| Compound | Case | Theory | Remark | Distance between the newly bonded Ni and Si atoms in the first product [angstrom] | Mayer bond order of the new Ni-Si bond in the first product | q_Ni (Hirshfeld, product 1) [e] |
|---|---|---|---|---|---|---|
| gas-phase silylation Ni(acac)2 + SiH₂Cl₂ → Ni(SiHCl₂)(acac) + Hacac | Hacac: acetylacetone (enol), acac: acetylacetonate | ωB97X-D3(BJ) | a ground state's spin is unsure; an atom bridges the metal and another atom in the product | 2.15 | 0.99 | 0.07 |